Q: What does r²SCAN give for heavily sulfur-doped germanium (Fd-3m, 3.12% of sites substituted, 1.4×10²¹ cm⁻³) (periodically repeated neutral dopants, lattice constants fixed at the undoped r2SCAN values, no SOC, L-point conduction band edge) (remark: not checked against measurements; its carriers are neither clearly free nor bound; the conduction band edge is ill-defined)?
A: The shift on doping of the lowest level into which the conduction band edge splits is -0.784 eV, the spectral weight of the lowest level into which the conduction band edge splits is 20 %, the shift on doping of the second-lowest level into which the conduction band edge splits is -0.071 eV and the spectral weight of the second-lowest level into which the conduction band edge splits is 72 %.

Task: estimate the r²SCAN result for an O atom (bonded to 3 In and 1 Ga; 2.55 Å from the defect) at interstitial H (charge +1; as a hydroxyl; nearest metals Ga at 2.5 Å, In at 2.6 Å, Ga at 2.6 Å, In at 2.7 Å and In at 2.8 Å) in amorphous 3:2:1 indium-gallium-zinc oxide (remark: such values missed their lab check; a learned potential made the glass).
Answer: quadrupole coupling C_Q of ¹⁷O 2.22 MHz and field-gradient asymmetry η 0.47

Task: estimate the r²SCAN result for yttrium impurity at the CSL Σ9 (221)[1-10] symmetric tilt boundary in fcc copper (solute swapped for a Cu atom 1.6 Å from the plane of the boundary, one per 0.77 nm² of boundary area) (remark: this method missed its lab check).
Answer: segregation energy from a substitutional site in bulk Cu (negative if bound) -0.61 eV

Task: estimate the HSE06 result for a Pd dopant on an Y site (Pd_Y) in YAG garnet (remark: a charge may not be stable; the carriers may be the host's own; a further charge may be stable).
Answer: highest stable charge 2 e

Q: What does r²SCAN give for Mg on Ga's site with added H near the interface of Si3N4 on the polar faces of GaN (3.2 Å deep in GaN, interface 1, Ga-face (0001) GaN/Si3N4) (remark: one site in one model; shallow levels aren't counted; its depth differs with its charge)?
A: The stable charge across the gap of GaN is 0.00 e.

Task: estimate the r2SCAN+rVV10 result for the reaction O-SiHCl2* + OH → O-SiHCl(OH)* + Cl (ligand's substitution by a radical; following O-H* + SiHCl3 → O-SiHCl2* + HCl; the grafted Si is bonded to one O of the surface) on hydroxylated α-cristobalite SiO2(101) with 4.9 single silanols per nm² (1.63 nm² simulation cell).
Answer: length of the new Si-O bond in the product 1.63 Å

Q: What does r2SCAN with HSE06 band edges give for the Cl interstitial (Cl_i) in beta-gallium oxide [C2/m] (remark: a lower state may be missing; a further charge may be stable; the carriers may be the host's own; a charge may not be stable)?
A: The highest stable charge is 3 e.

Task: estimate the rev-vdW-DF2 result for the transition state for diffusion of N into the stepped Ru(10-15) surface (9.9×10¹⁴ N atoms/cm² adlayer (10 per cell), weakest-bound atom, others on the surface, between most stable sites at ≤ 2.15 Å and 2.15–4.3 Å depth).
Answer: largest displacement of a host atom (in the cell, from all its N atoms together) 0.59 Å and strain energy of the host lattice (in the cell, from all its N atoms together) 4.97 eV

Q: What does rev-vdW-DF2 give for an ordered monolayer of the amine C18H39N (R-NH2 → RNH2*, R = octadecyl) on bare (1-102) surface of α-Al2O3 (Γ = 2.74 molecules nm⁻², 2/cell) (remark: this kind of calculation missed its lab check)?
A: The monolayer thickness (from the uncoated surface's top atom to the molecules', not counting H) is 12.4 Å.

Task: estimate the HSE06-D3(BJ)//r2SCAN+rVV10 result for the etch step *InF3 + *O + HF(g) + H2O(g) → *InF3-F + *O-H + H2O(g) (HF splitting its H-F bond over InF3 and O, with H2O as the proton's relay) on In2O3(111) (bixbyite), fluorinated with 10.1 F atoms per nm² (at a site with one In that starts bonded to O at 2.09, O at 2.17, O at 2.29, F at 2.11, F at 2.16 and F at 2.24 Å, 1.78 nm² cell) (remark: not checked against measurements; a higher saddle may lie on the way; a lower path may exist; a surface atom is also pulled from its site; the surface has many forms, and lower ones may exist).
Answer: activation barrier (from the adsorbed state) 1.57 eV, transition-state energy (relative to the separated reactants) -0.32 eV, reverse barrier (from the adsorbed products) 0.87 eV and overall barrier (largest rise from any state to a later one, desorption included) 1.64 eV

Task: estimate the r²SCAN result for Cu-for-Ru substitution at the Σ5 (210)[001] symmetric tilt grain boundary in RuAl of CsCl type (solute swapped for a Ru atom 2.8 Å from the plane of the boundary, one per 1.19 nm² of boundary area) (remark: not checked against measurements).
Answer: segregation energy from a substitutional site in bulk RuAl (negative if bound) 0.27 eV

Task: estimate the HSE06 on r2SCAN+rVV10 geometries result for antipolar orthorhombic (Pbca) Hf0.5Zr0.5O2 with Mg on 3.12% of the cation sites and W on 3.12% of the cation sites (stress-free, one quasi-random Hf15Zr15MgWO64 cell) (remark: not checked against measurements).
Answer: highest filled level relative to the polar Pca21 phase's (aligned at the anions) -0.13 eV and lowest empty level relative to the polar Pca21 phase's (aligned at the anions) -0.06 eV

Task: estimate the RPBE on rev-vdW-DF2 geometries result for one Pt atom on a free-standing 1H-TaS2 sheet with an isolated Ta vacancy (remark: not checked against measurements; a trap on the path costs more to leave; leaving the opening costs more).
Answer: barrier to pass through the sheet from where it lands 0.10 eV

Task: estimate the HSE06 on r2SCAN geometries result for an In atom (bonded to 5 O; 2.87 Å from the defect) at interstitial H (charge +1; as a hydroxyl; nearest metals Ga at 2.5 Å, In at 2.9 Å, In at 2.9 Å, Ga at 3.0 Å and Ga at 3.2 Å) in amorphous indium-gallium oxide (1:2 In:Ga) (remark: such values missed their lab check, which had only other elements; a learned potential made the glass; the structure isn't a minimum in HSE06).
Answer: quadrupole coupling C_Q of ¹¹⁵In -232 MHz

Task: estimate the rev-vdW-DF2 result for Cu(vtms) adsorbed on Al/Cu-terminated θ-CuAl2(101) (vtms: vinyltrimethylsilane, SiC5H12).
Answer: longest C-Si bond length within the adsorbate 1.90 Å

Q: What does PBEsol give for a single Ti adatom at a close-packed step of Ir(100) (remark: the same calculation in r2SCAN+rVV10 missed its lab check on metal adatoms)?
A: The adsorption energy at the step's foot, from the free atom (negative if bound) is -8.452 eV.

Q: What does r²SCAN give for a vacancy of Y in cubic Y2O3 [Ia-3] (on the Y site with 6 O neighbours at a mean 2.28 Å, net spin 0 μB at charge -1 and 1 μB at charge -2, in a metastable form at charge -1) (remark: one charge is never the lowest (negative U); a lower electronic state was found; such values missed their lab check)?
A: The relaxation energy (charge -1, from the geometry of charge -2) is 0.55 eV, the Huang Rhys factor (charge -1, from the geometry of charge -2) is 14, the effective phonon energy (charge -1, along the -1/-2 configuration coordinate) is 24 meV, the relaxation energy (charge -2, from the geometry of charge -1) is 0.35 eV, the Huang Rhys factor (charge -2, from the geometry of charge -1) is 6.0 and the effective phonon energy (charge -2, along the -1/-2 configuration coordinate) is 26 meV.

Q: What does r2SCAN+rVV10//rev-vdW-DF2 give for the elementary step RhF6* → RhF5* + F* on CH3-covered Rh(111) with 6.0 preadsorbed CH3 per nm² (periodic surface cell of 1.01 square nanometres) (remark: the same calculation in rev-vdW-DF2 missed its lab check on clean surfaces' barriers; the energy of spin polarization is rev-vdW-DF2's; the search may have missed a lower arrangement of the layer; the slab's lower magnetic state isn't used)?
A: The activation barrier from the adsorbed reactant is 0.50 eV.

Task: estimate the LAK on r2SCAN geometries result for an O atom (bonded to 1 In, 1 Ga and 2 Zn; 2.91 Å from the defect) at an O vacancy holding one H (charge +1; as H on metal; the missing O was bonded to 2 Ga and 1 Zn; nearest metals Ga at 1.7 Å, Zn at 2.1 Å, Ga at 2.4 Å, Zn at 3.5 Å and Zn at 3.6 Å) in amorphous 1:1:2 indium-gallium-zinc oxide (remark: such values missed their lab check; a learned potential made the glass).
Answer: quadrupole coupling C_Q of ¹⁷O 3.05 MHz

Q: What does r²SCAN give for Zn2SnO4 (P4122) with W at 6.25% of the Sn positions and a dopant density of 7.7×10^20 cm^-3 (periodic charge-neutral doping, pristine r2SCAN lattice constants, SOC not included) (remark: not checked against measurements; dopant states pin the Fermi level, so the carrier count is an estimate)?
A: The dopant scattering potential for electrons (rms matrix element times cell volume, between states 0.63 Å⁻¹ apart and 1.11 eV from the band edge) is 46 eV Å³.

Q: What does r2SCAN+rVV10 give for a cluster of 5 Zn atoms on adsorbate-free Si(100) in the p(2×2) buckled-dimer reconstruction (lowest-energy 2D structure, lying flat)?
A: The shortest Zn-Zn distance within the cluster is 2.51 Å, the shortest distance to a surface Si atom is 2.36 Å, the net Bader charge on the cluster is 0.88 e, the net Hirshfeld spin moment on the cluster is 0.0 μB and the adhesion energy against the free cluster frozen in this shape (positive if bound) is 7.94 eV.

Task: estimate the r2SCAN+rVV10 result for the band of the bend of OH bonded to Hf and In (the lower in wavenumber of 2 such; one mode per cell) at the reacting site before the step O-H* + O-HfCl3* → (O)2HfCl2* + HCl (earlier: HfCl4 binds at O-H and loses Cl as HCl) on a-InGaZnO4 (6.9 OH/nm²) (slab model with a cell area of 1.2 nm²) (remark: not checked against measurements; one small patch, and a learned potential made the glass).
Answer: infrared intensity (per cell, field normal to the surface) 58 km/mol

Q: What does r2SCAN+rVV10 give for the reaction Al-O + HCl → Al-Cl + H-O of one molecule with one Al-O bond in amorphous Zr2Al2O7 network (1.74 Å Al–O bond, the one site taken for a low TS, attacked Al neighbours 4 O, leaving O neighbours 2 Al and 1 Zr, 115° and 129° to the bond, FS) (remark: a learned potential made the glass; other bonds change too; the molecule splits at another bond first; the attacked bond doesn't fully break)?
A: The Bader charge of the attacked Al is 2.49 e, the Bader charge of the leaving O is -1.50 e, the Bader charge of the molecule's Cl is -0.81 e and the Bader charge of the transferred H is 0.65 e.

Q: What does r2SCAN + T-matrix give for an Al dopant on a Zr site (Al_Zr) in monoclinic zirconia [P21/c] (net charge -1 e) (remark: not checked against measurements; the defect's scattering is probably a little low; a charged defect's resonance can depend on the cell's size; the host's anharmonic force constants fit less well than usual)?
A: The lowest resonant phonon-scattering frequency (sharp or broad, from the scattering phase shifts) is 6.7 THz.